(100) MgLaCuGa2 surface [#119], 4.3 Å slab
functional: WC
electron work function: 2.77 eV

(11-20) RbSbTe2 surface [#160], 6.7 Å slab
functional: HISS
theoretical direct band gap: 1.363 eV

ordered Hf0.5Ti0.5F3 [#225], oxygen on the fluorine site, with 16.7% oxygen
functional: PBEsol+SOC
electronic density of states near the Fermi level (within about 0.4 eV): 0.304 states/eV per atom
total magnetization of the cell: 0.999 μ_B
maximum local spin moment: 0.855 μ_B
maximum absolute m_orb over all atomic sites: 0.053 μ_B

Ti2Nb2CN3 [#12]
functional: r2SCAN+SOC
remark: doubtful: it includes the strain energy of another functional's geometry
formation energy: -1.40 eV per atom

Ca2La4As3N2 [I4/mmm], neutral La vacancy, 33-atom cell, from the pure elements
functional: GGA-PBEsol
energy of formation: 2.44 eV

RbLiAg2Br4 [#23], neutral vacancy on the bromine sublattice, 32-atom supercell, referenced to the pure elements
functional: DFT-LDA
remark: doubtful: it includes the strain energy of another functional's geometry
energy of formation: 3.54 eV

(100) Co3Pt surface [#139], 5.4 Å slab
functional: HSE
remark: doubtful: the cells may be in different spin or electronic states, so their differences needn't come from the stated change
electronic density of states near the Fermi level (within about 0.2 eV): 0.284 states/eV per atom
near-E_F spin polarization: -13.76 %
maximum local spin moment: 2.391 μ_B

ZrGeO4 [#15], manganese on the zirconium site, 1 of 4 replaced
functional: N12
remark: doubtful: it includes the strain energy of another functional's geometry
ΔE_sub: 7.99 eV